Computed values

Hf0.75Zr0.25O2 + 3.12 at.% Ti (cation basis), orthorhombic Pbca, antipolar, fully relaxed, single Hf23Zr8TiO64 SQS by r2SCAN+rVV10 (remark: not checked against measurements) => energy difference from the polar Pca2_1 phase, E − E(Pca2_1) -17.8 meV per formula unit
antipolar orthorhombic (Pbca) HfO2 with Ba on 6.25% of the cation sites and W on 6.25% of the cation sites, stress-free, one quasi-random Hf28Ba2W2O64 cell by DFT-LDA (remark: not checked against measurements) => energy difference from the polar Pca2_1 phase, E − E(Pca2_1) -15.0 meV per formula unit
monoclinic HfO2 of space group P21/c doped with Gd at a 6.25% cation-site fraction and F at a 3.12% anion-site fraction, fully relaxed, single Hf30Gd2O62F2 SQS by HSE06 on r2SCAN+rVV10 geometries (remark: not checked against measurements) => energy difference from the polar Pca2_1 phase, E − E(Pca2_1) -59.2 meV per formula unit
antipolar orthorhombic (Pbca) Hf0.5Zr0.5O2 with Tb on 6.25% of the cation sites and compensating vacancies on 1.56% of the O sites, stress-free, one quasi-random Hf15Zr15Tb2O63 cell by r2SCAN meta-GGA (remark: not checked against measurements) => energy difference from the polar Pca2_1 phase, E − E(Pca2_1) -9.0 meV per formula unit
vacancy-compensated Mg-doped Hf0.75Zr0.25O2 in the antipolar Pbca structure, 3.12% Mg on cation sites, 1.56% V_O on O sites, fully relaxed, single Hf23Zr8MgO63 SQS by DFT-LDA (remark: not checked against measurements) => energy difference from the polar Pca2_1 phase, E − E(Pca2_1) -16.2 meV per formula unit
Al/Cl co-doped Hf0.5Zr0.5O2 (antipolar o-phase, Pbca, 6.25% Al on cation sites, 3.12% Cl on anion sites), fully relaxed, single Hf15Zr15Al2O62Cl2 SQS by DFT (PBEsol) (remark: not checked against measurements) => energy difference from the polar Pca2_1 phase, E − E(Pca2_1) 7.6 meV per formula unit
O-deficient, Gd-doped monoclinic Hf0.25Zr0.75O2 (P21/c), 12.5% of cation sites holding Gd and 3.12% of O sites empty for charge neutrality, fully relaxed, single Zr21Hf7Gd4O62 SQS by HSE06 on r2SCAN+rVV10 geometries (remark: not checked against measurements; the polar phase is strongly distorted; a more distorted form of the stress-free polar phase is lower) => energy difference from the polar Pca2_1 phase, E − E(Pca2_1) -59.4 meV per formula unit
antipolar orthorhombic (Pbca) Hf0.5Zr0.5O2 with Ba on 6.25% of the cation sites and Nb on 12.5% of the cation sites, stress-free, one quasi-random Hf13Zr13Nb4Ba2O64 cell by DFT (PBEsol) (remark: not checked against measurements) => energy difference from the polar Pca2_1 phase, E − E(Pca2_1) -17.2 meV per formula unit
vacancy-compensated Ga-doped Hf0.75Zr0.25O2 in the antipolar Pbca structure, 12.5% Ga on cation sites, 3.12% V_O on O sites, fully relaxed, single Hf21Zr7Ga4O62 SQS by DFT (PBEsol) (remark: not checked against measurements) => energy difference from the polar Pca2_1 phase, E − E(Pca2_1) 16.1 meV per formula unit
Hf0.75Zr0.25O2 + 3.12 at.% Si (cation basis), orthorhombic Pbca, antipolar, fully relaxed, single Hf23Zr8SiO64 SQS by r2SCAN meta-GGA (remark: not checked against measurements) => energy difference from the polar Pca2_1 phase, E − E(Pca2_1) -1.1 meV per formula unit
Hf0.5Zr0.5O2 with the monoclinic P21/c structure and dual cation substitution by Al (12.5%) and W (6.25%), fully relaxed, single Hf13Zr13Al4W2O64 SQS by DFT-LDA (remark: not checked against measurements) => energy difference from the polar Pca2_1 phase, E − E(Pca2_1) -59.3 meV per formula unit
t-phase Hf0.25Zr0.75O2 (P42/nmc) with 12.5% Ga (cation-site basis) and 3.12% compensating O vacancies (O-site basis), fully relaxed, single Zr21Hf7Ga4O62 SQS by DFT-LDA (remark: the same calculation in r2SCAN+rVV10 missed its lab check; the polar phase is strongly distorted; the tetragonal cell is distorted, and is tetragonal only on average) => energy difference from the polar Pca2_1 phase, E − E(Pca2_1) -46.3 meV per formula unit
ZrO2 with the monoclinic P21/c structure and dual cation substitution by Ba (3.12%) and W (3.12%), fully relaxed, single Zr30BaWO64 SQS by HSE06 on r2SCAN+rVV10 geometries (remark: not checked against measurements) => energy difference from the polar Pca2_1 phase, E − E(Pca2_1) -44.5 meV per formula unit
Hf0.5Zr0.5O2 in the tetragonal P42/nmc phase with 6.25% aluminum and 3.12% tungsten substitution on the cation sublattice, fully relaxed, single Zr15Hf14Al2WO64 SQS by HSE06 on r2SCAN+rVV10 geometries (remark: the same calculation in r2SCAN+rVV10 missed its lab check; the tetragonal cell is distorted, and is tetragonal only on average) => energy difference from the polar Pca2_1 phase, E − E(Pca2_1) -2.0 meV per formula unit
HfO2 in the tetragonal P42/nmc phase with 6.25% strontium and 6.25% molybdenum substitution on the cation sublattice, fully relaxed, single Hf28Sr2Mo2O64 SQS by DFT-LDA (remark: the same calculation in r2SCAN+rVV10 missed its lab check; the tetragonal cell is distorted, and is tetragonal only on average) => energy difference from the polar Pca2_1 phase, E − E(Pca2_1) -4.4 meV per formula unit
gadolinium- and fluorine-doped HfO2 in the nonpolar Pbcn o-phase (12.5% of cation sites and 6.25% of anion sites, respectively), fully relaxed, single Hf28Gd4O60F4 SQS by DFT (PBEsol) (remark: not checked against measurements) => energy difference from the polar Pca2_1 phase, E − E(Pca2_1) 61.0 meV per formula unit
ZrO2 in the tetragonal P42/nmc phase with 3.12% strontium and 6.25% niobium substitution on the cation sublattice, fully relaxed, single Zr29Nb2SrO64 SQS by HSE06 on r2SCAN+rVV10 geometries (remark: the same calculation in r2SCAN+rVV10 missed its lab check) => energy difference from the polar Pca2_1 phase, E − E(Pca2_1) 17.1 meV per formula unit
O-deficient, Tm-doped monoclinic Hf0.5Zr0.5O2 (P21/c), 18.8% of cation sites holding Tm and 4.69% of O sites empty for charge neutrality, fully relaxed, single Hf13Zr13Tm6O61 SQS by r2SCAN+rVV10 (remark: not checked against measurements; the polar phase is strongly distorted) => energy difference from the polar Pca2_1 phase, E − E(Pca2_1) -10.3 meV per formula unit
tetragonal (P42/nmc) Hf0.25Zr0.75O2 with Sc on 6.25% of the cation sites and compensating vacancies on 1.56% of the O sites, stress-free, one quasi-random Zr23Hf7Sc2O63 cell by DFT (PBEsol) (remark: the same calculation in r2SCAN+rVV10 missed its lab check) => energy difference from the polar Pca2_1 phase, E − E(Pca2_1) 19.0 meV per formula unit
nonpolar orthorhombic Pbcn HfO2 co-doped with 12.5 cat.% Al and 6.25 cat.% Si and charge-compensated by vacancies on 3.12% of the oxygen sites, fully relaxed, single Hf26Al4Si2O62 SQS by DFT (PBEsol) (remark: not checked against measurements) => energy difference from the polar Pca2_1 phase, E − E(Pca2_1) -21.1 meV per formula unit